{"compound": "porous low-k organosilicate glass (SiCOH) with two methyl groups per three Si atoms (simulated as Si27C18O45H54)", "system": "reaction Si-O + H2O → Si-OH + H-O of one molecule with one Si-O bond, attack on the Si of an SiO4 unit at one 1.61 Å bond chosen for a low saddle point, leaving O shared by 2 Si with a bridging angle of 133°", "method": "PBE0-D3(BJ) on r²SCAN+rVV10 geometries", "remark": "the glass is a bond-switching model", "theoretical HOMO–LUMO gap at Γ of the initial molecule-free cell [eV]": 7.77, "theoretical Γ-point band gap of the supercell in the pre-reaction complex [eV]": 7.63, "theoretical supercell bandgap at the Γ point in the transition state [eV]": 7.53, "theoretical cell bandgap at the Γ point after the reaction [eV]": 7.74}
{"compound": "Si36N22C28H54 model of a-SiCN:H at 39 at% H", "system": "reaction Si-H + CH3OH → Si-OCH3 + H2 of one molecule with one Si-H bond, single representative site, d(Si–H) = 1.49 Å, attacked Si coordination: 2 H + 2 C, leaving H coordination: 1 Si", "method": "PBE0-D3(BJ) on r²SCAN+rVV10 geometries", "remark": "the glass is a bond-switching model", "theoretical HOMO–LUMO gap at Γ of the initial molecule-free cell [eV]": 5.46, "theoretical Γ-point band gap of the supercell in the pre-reaction complex [eV]": 5.48, "theoretical supercell bandgap at the Γ point in the transition state [eV]": 5.45, "theoretical cell bandgap at the Γ point after the reaction [eV]": 5.46}
{"compound": "borosilicate glass with four B to 15 Si (modelled as Si30B8O72)", "system": "reaction Si-O + H2O → Si-OH + H-O of one molecule with one Si-O bond, at one 1.63 Å bond picked as typical, with the attacked Si bonded to 4 O, and the leaving O to 2 Si at an angle of 140° to the bond", "method": "PBE0-D3(BJ) on r²SCAN+rVV10 geometries", "remark": "the glass is a bond-switching model", "theoretical HOMO–LUMO gap at Γ of the initial molecule-free cell [eV]": 8.24, "theoretical Γ-point band gap of the supercell in the pre-reaction complex [eV]": 7.99, "theoretical supercell bandgap at the Γ point in the transition state [eV]": 7.97, "theoretical cell bandgap at the Γ point after the reaction [eV]": 8.17}
{"compound": "organosilicate glass (SiCOH) with CH2 as a quarter of its bridges (modelled as Si32C16O48H32)", "system": "reaction Si-O + HF → Si-F + H-O of one molecule with one Si-O bond, at one 1.63 Å bond picked as typical, with the attacked Si bonded to 4 O, and the leaving O to 2 Si at an angle of 144° to the bond", "method": "r²SCAN+rVV10", "remark": "the glass is a bond-switching model; the highest of 2 saddles", "theoretical supercell bandgap at the Γ point in the transition state [eV]": 5.27}
{"compound": "amorphous Si4O5N2", "system": "reaction Si-O + HF → Si-F + H-O of one molecule with one Si-O bond, at one 1.61 Å bond picked as typical, with the attacked Si bonded to 2 O and 2 N, and the leaving O to 2 Si at an angle of 167° to the bond", "method": "r²SCAN+rVV10", "remark": "a learned potential made the glass; a higher saddle may lie on the way", "theoretical supercell bandgap at the Γ point in the transition state [eV]": 4.30}
{"compound": "hydrogenated amorphous silicon carbide (SiC:H) with 42% H (modelled as Si40C44H60)", "system": "reaction Si-H + H2O → Si-OH + H2 of one molecule with one Si-H bond, at one 1.48 Å bond picked as typical, with the attacked Si bonded to H at 1.48, C at 1.87, C at 1.89 and C at 1.90 Å, and the leaving H to 1 Si", "method": "PBE0-D3(BJ) on r²SCAN+rVV10 geometries", "remark": "the glass is a bond-switching model", "theoretical HOMO–LUMO gap at Γ of the initial molecule-free cell [eV]": 4.57, "theoretical Γ-point band gap of the supercell in the pre-reaction complex [eV]": 4.56, "theoretical supercell bandgap at the Γ point in the transition state [eV]": 3.89, "theoretical cell bandgap at the Γ point after the reaction [eV]": 4.59}
{"compound": "amorphous SiO2", "system": "reaction Si-O + H2S → Si-SH + H-O of one molecule with one Si-O bond, at one 1.64 Å bond picked for a low product, with the attacked Si bonded to 4 O, and the leaving O to 2 Si at an angle of 128° to the bond", "method": "PBE0-D3(BJ) on r²SCAN+rVV10 geometries", "remark": "a learned potential made the glass", "theoretical HOMO–LUMO gap at Γ of the initial molecule-free cell [eV]": 8.24, "theoretical Γ-point band gap of the supercell in the pre-reaction complex [eV]": 6.13, "theoretical supercell bandgap at the Γ point in the transition state [eV]": 7.40, "theoretical cell bandgap at the Γ point after the reaction [eV]": 6.37}
{"compound": "amorphous SiO2 with one OH group per six Si atoms (Si36O75H6 model)", "system": "reaction Si-O + H2O → Si-OH + H-O of one molecule with one Si-O bond, scissile bond of 1.62 Å chosen to give a low-energy product, attacked Si center 4-fold coordinated by O, departing O 2-fold by Si with a bond angle of 152°", "method": "PBE0-D3(BJ) on r²SCAN+rVV10 geometries", "remark": "the glass is a bond-switching model", "theoretical HOMO–LUMO gap at Γ of the initial molecule-free cell [eV]": 8.32, "theoretical Γ-point band gap of the supercell in the pre-reaction complex [eV]": 8.11, "theoretical supercell bandgap at the Γ point in the transition state [eV]": 7.95, "theoretical cell bandgap at the Γ point after the reaction [eV]": 8.22}
{"compound": "hydrogenated a-Si containing 10 atomic percent hydrogen (represented by H12Si108)", "system": "reaction Si-Si + NH3 → Si-NH2 + H-Si of one molecule with one Si-Si bond, at one 2.45 Å bond picked for a low product, with the attacked Si bonded to 1 H and 3 Si, and the leaving Si to 4 Si at angles of 109°, 119° and 122° to the bond", "method": "PBE0-D3(BJ) on r²SCAN+rVV10 geometries", "remark": "a learned potential made the glass; the highest of 2 saddles", "theoretical supercell bandgap at the Γ point in the transition state [eV]": 2.13}
{"compound": "a-BN with sp² hybridization", "system": "reaction B-N + NH3 → B-NH2 + H-N of one molecule with one B-N bond, one typical bond, r = 1.46 Å, θ(B–N–B) = 106°/128° to it, nearest neighbors of attacked B: 3 N, of leaving N: 3 B", "method": "PBE0-D3(BJ) on r²SCAN+rVV10 geometries", "remark": "the glass is a bond-switching model; the highest of 2 saddles", "theoretical supercell bandgap at the Γ point in the transition state [eV]": 4.04}
{"compound": "amorphous Zr2Al2O7", "system": "reaction Al-O + HF → Al-F + H-O of one molecule with one Al-O bond, at one 1.78 Å bond picked as typical, with the attacked Al bonded to 5 O, and the leaving O to 2 Al and 1 Zr at angles of 95° and 136° to the bond", "method": "PBE0-D3(BJ) on r²SCAN+rVV10 geometries", "remark": "a learned potential made the glass", "theoretical HOMO–LUMO gap at Γ of the initial molecule-free cell [eV]": 6.10}
{"compound": "vitreous In2O3", "system": "reaction In-O + HF → In-F + H-O of one molecule with one In-O bond, one In–O bond (2.24 Å, chosen for a low saddle-point energy), In under attack 5-fold coordinated by O, leaving O 4-fold by In at 97°, 101° and 135° to the bond", "method": "PBE0-D3(BJ) on r²SCAN+rVV10 geometries", "remark": "a learned potential made the glass; the molecule falls apart with no barrier", "theoretical cell bandgap at the Γ point after the reaction [eV]": 2.90}
{"compound": "organosilicate glass (SiCOH) with CH3/Si = 1/3 (Si30C10O55H30 model)", "system": "reaction Si-O + H2O → Si-OH + H-O of one molecule with one Si-O bond, for one reaction site picked to give a low-energy product, where O joining 2 Si at 151° is displaced from Si bonded to 3 O and 1 C, breaking a 1.63 Å bond", "method": "PBE0-D3(BJ) on r²SCAN+rVV10 geometries", "remark": "the glass is a bond-switching model", "theoretical HOMO–LUMO gap at Γ of the initial molecule-free cell [eV]": 8.00, "theoretical Γ-point band gap of the supercell in the pre-reaction complex [eV]": 7.61, "theoretical supercell bandgap at the Γ point in the transition state [eV]": 7.38, "theoretical cell bandgap at the Γ point after the reaction [eV]": 7.93}
{"compound": "amorphous Si36F8O68 representing fluorosilicate glass (SiOF) with 7 at.% F", "system": "reaction Si-O + HCl → Si-Cl + H-O of one molecule with one Si-O bond, one representative site, d(Si–O) = 1.6 Å, ∠Si–O–Si = 136°, attacked Si bound to 3 O + 1 F, leaving O to 2 Si", "method": "PBE0-D3(BJ) on r²SCAN+rVV10 geometries", "remark": "the glass is a bond-switching model; the highest of 2 saddles", "theoretical supercell bandgap at the Γ point in the transition state [eV]": 7.20}
{"compound": "borophosphosilicate glass with three B and two P to 14 Si (modelled as Si28B6P4O75)", "system": "reaction Si-O + H2O → Si-OH + H-O of one molecule with one Si-O bond, at one 1.62 Å bond picked as typical, with the attacked Si bonded to 4 O, and the leaving O to 2 Si at an angle of 143° to the bond", "method": "PBE0-D3(BJ) on r²SCAN+rVV10 geometries", "remark": "the glass is a bond-switching model", "theoretical HOMO–LUMO gap at Γ of the initial molecule-free cell [eV]": 7.73, "theoretical Γ-point band gap of the supercell in the pre-reaction complex [eV]": 7.77, "theoretical supercell bandgap at the Γ point in the transition state [eV]": 7.69, "theoretical cell bandgap at the Γ point after the reaction [eV]": 7.71}
{"compound": "Si44N62H26 model of a-SiN:H with 20% hydrogen content", "system": "reaction Si-H + H2S → Si-SH + H2 of one molecule with one Si-H bond, single representative site, d(Si–H) = 1.47 Å, attacked Si coordination: 1 H + 3 N, leaving H coordination: 1 Si", "method": "r²SCAN+rVV10", "remark": "the glass is a bond-switching model; leaves out any barrier to the bond's final parting", "theoretical supercell bandgap at the Γ point in the transition state [eV]": 3.95}
{"compound": "hydrogenated amorphous silicon carbonitride (SiCN:H) with 21% H (modelled as Si46N32C26H28)", "system": "reaction Si-C + HF → Si-F + H-C of one molecule with one Si-C bond, at one 1.91 Å bond picked for a low product, with the attacked Si bonded to 2 N and 2 C, and the leaving C to 1 H and 3 Si at angles of 84°, 114° and 122° to the bond", "method": "PBE0-D3(BJ) on r²SCAN+rVV10 geometries", "remark": "the glass is a bond-switching model; this glass's gap and easiest reactions may be those of defects", "theoretical HOMO–LUMO gap at Γ of the initial molecule-free cell [eV]": 3.19, "theoretical Γ-point band gap of the supercell in the pre-reaction complex [eV]": 3.16, "theoretical supercell bandgap at the Γ point in the transition state [eV]": 3.17, "theoretical cell bandgap at the Γ point after the reaction [eV]": 3.29}
{"compound": "vitreous Nb2O5", "system": "reaction Nb-O + H2O → Nb-OH + H-O of one molecule with one Nb-O bond, attack at Nb 5-fold coordinated by O, leaving O 2-fold coordinated by Nb with a 110° bond angle, one 1.86 Å bond chosen for low TS and product energies", "method": "PBE0-D3(BJ) on r²SCAN+rVV10 geometries", "remark": "a learned potential made the glass; the attacked bond doesn't fully break", "theoretical supercell bandgap at the Γ point in the transition state [eV]": 4.85, "theoretical cell bandgap at the Γ point after the reaction [eV]": 4.84}
{"compound": "amorphous Si28B24N54C8H10 cell representing SiBCN with 8 at.% H", "system": "reaction B-N + NH3 → B-NH2 + H-N of one molecule with one B-N bond, one site selected for a low TS, d(B–N) = 1.46 Å, neighbors: 1 N + 2 C (attacked B), 1 B + 2 Si (leaving N), angles to the bond at N = 98°, 130°", "method": "PBE0-D3(BJ) on r²SCAN+rVV10 geometries", "remark": "the glass is a bond-switching model; this glass's gap and easiest reactions may be those of defects", "theoretical HOMO–LUMO gap at Γ of the initial molecule-free cell [eV]": 3.82, "theoretical Γ-point band gap of the supercell in the pre-reaction complex [eV]": 3.77}
{"compound": "vitreous CaMgSi2O6", "system": "reaction Si-O + H2O → Si-OH + H-O of one molecule with one Si-O bond, one representative site: d(Si–O) = 1.62 Å, attacked Si neighbors 4 O, leaving O neighbors 1 Si + 2 Ca, ∠Si–O–X = 94°, 108° from this bond", "method": "PBE0-D3(BJ) on r²SCAN+rVV10 geometries", "remark": "a learned potential made the glass; the highest of 2 saddles; a higher saddle may lie on the way", "theoretical supercell bandgap at the Γ point in the transition state [eV]": 6.23}